formula & space group & functional & remark & ΔE_mix vs. P63mc MgSe and P63mc CaSe [meV per atom] \\
\hline
MgCa5Se6 & No. 189 & r2SCAN & doubtful: the cell and its end members may not have kept one structure & 25.59 \\
CaMgSe2 & Amm2 & PBEsol+D3(BJ) & doubtful: it includes the strain energy of another functional's geometry & 20.16 \\